Simulation summary

| Formula | Symmetry | System | Theory | Change in volume [%] |
|---|---|---|---|---|
| Zn₂SSe | P3m1, No. 156 | at 2 GPa | PBEsol | -2.615 |